{"compound": "In2Ba3O6", "space_group": "I4/mmm", "method": "r²SCAN", "density [g/cm³]": 6.41, "energy above competing phases [meV/atom]": -16, "cohesive energy [eV/atom]": 4.95}
{"compound": "K3C6O2N8H", "space_group": "C2/c", "method": "r²SCAN", "density [g/cm³]": 2.20, "energy above competing phases [meV/atom]": 19, "cohesive energy [eV/atom]": 5.27}